{"formula": "diamond cubic silicon", "sg": "No. 227", "case": "nearest-neighbor C_Si–N_Si pair, total magnetization (μB): 1 for q = 0, 0 for q = -1", "xc": "HISS + one-dimensional multiphonon theory with HSE06 coupling", "remark": "from an extrapolated curve; other routes probably dominate; such values missed their lab check badly, and real capture can be far faster", "direct non-radiative multiphonon capture cross-section for holes at 300 K, defect initially in charge state -1 [cm²]": 1.1e-19}
{"formula": "4H-silicon carbide", "case": "nearest-neighbor Ge_Si–Mg_Si pair, on a hexagonal Si lattice site and a quasi-cubic Si lattice site, respectively, total spin moment 2 μB in the 0 charge state and 1 μB in the -1 charge state", "xc": "HSE06 + one-dimensional multiphonon theory", "remark": "the pair isn't bound at some charges; the carrier changes its orbital on the way; from an extrapolated curve; such values missed their lab check badly, and real capture can be far faster", "direct non-radiative multiphonon capture cross-section for holes at 300 K, defect initially in charge state -1 [cm²]": 2e-14, "direct non-radiative multiphonon capture cross-section for holes at 150 K, defect initially in charge state -1 [cm²]": 3.5e-14, "direct non-radiative multiphonon capture cross-section for holes at 450 K, defect initially in charge state -1 [cm²]": 1.6e-14, "hole capture coefficient Cp at 300 K by direct multiphonon capture, initial charge state -1 [cm³/s]": 1.8e-07, "activation energy of the hole capture cross section near 300 K for charge state -1 [eV]": -0.02}
{"formula": "sapphire (alumina)", "case": "nearest-neighbor C_O–Vac_O pair, total magnetization (μB): 0 for q = 0, 1 for q = -1", "xc": "r²SCAN + one-dimensional multiphonon theory with HSE06 coupling", "remark": "a lower electronic state was found; such values missed their lab check badly, and real capture can be far faster", "direct non-radiative multiphonon capture cross-section for electrons at 300 K, defect initially in charge state 0 [cm²]": 4.7e-18}
{"formula": "monoclinic hafnium oxide", "case": "nearest-neighbor Sc_Hf–Vac_O pair, O site, CN = 3 (Hf), d_avg = 2.08 Å, M = 1 μB (q = 0), 0 μB (q = -1), metastable at q = -1", "xc": "HISS + one-dimensional multiphonon theory with HSE06 coupling", "remark": "other routes probably dominate; such values missed their lab check badly, and real capture can be far faster", "direct non-radiative multiphonon capture cross-section for electrons at 300 K, defect initially in charge state 0 [cm²]": 2.3e-17}
{"formula": "IGZO", "sg": "No. 10", "case": "nearest-neighbor W_In–Vac_Zn pair, cation-ordered structure, In site coordinated by 6 O, average distance 2.19 Å, total magnetic moment 1 μB for q = +2 and 0 μB for q = +1", "xc": "DD-r²SCAN + one-dimensional multiphonon theory with HSE06 coupling", "remark": "the carrier changes its orbital on the way; from an extrapolated curve; such values missed their lab check badly, and real capture can be far faster", "direct non-radiative multiphonon capture cross-section for holes at 300 K, defect initially in charge state +1 [cm²]": 2.4e-18}
{"formula": "ordered Hf0.5Zr0.5O2", "sg": "No. 7", "case": "nearest-neighbor Ta_Hf–H_i pair, total spin moment of 0 μB in the 0 charge state and 1 μB in the -1 charge state, with a metastable structure in the -1 charge state", "xc": "HISS + one-dimensional multiphonon theory with HSE06 coupling", "remark": "from an extrapolated curve; such values missed their lab check badly, and real capture can be far faster", "direct non-radiative multiphonon capture cross-section for electrons at 300 K, defect initially in charge state 0 [cm²]": 3.1e-15}
{"formula": "monoclinic gallium oxide", "case": "Au_Ga center, 6-coordinate Ga site, mean Ga–O bond length 2.00 Å, spin-only moments 0 μB (charge 0) and 1 μB (charge -1)", "xc": "r²SCAN + one-dimensional multiphonon theory with HSE06 coupling", "remark": "the host also self-traps holes; other routes probably dominate; such values missed their lab check badly, and real capture can be far faster", "direct non-radiative multiphonon capture cross-section for holes at 300 K, defect initially in charge state -1 [cm²]": 2.5e-18}
{"formula": "cubic gallium arsenide", "case": "Ga_As center, total magnetization (μB): 0 for q = 0, 1 for q = -1", "xc": "HISS + one-dimensional multiphonon theory with HSE06 coupling", "remark": "the spin is unsure; from an extrapolated curve; such values missed their lab check badly, and real capture can be far faster", "direct non-radiative multiphonon capture cross-section for electrons at 300 K, defect initially in charge state 0 [cm²]": 6.2e-18}
{"formula": "wurtzite gallium nitride", "sg": "No. 186", "case": "nearest-neighbor Cd_Ga–Vac_Ga pair, total magnetization (μB): 1 for q = +1, 0 for q = 0", "xc": "r²SCAN + one-dimensional multiphonon theory with HSE06 coupling", "remark": "the same atoms are lower as another defect; other routes probably dominate; depends on where the coupling is taken; such values missed their lab check badly, and real capture can be far faster", "direct non-radiative multiphonon capture cross-section for electrons at 300 K, defect initially in charge state +1 [cm²]": 7.6e-23}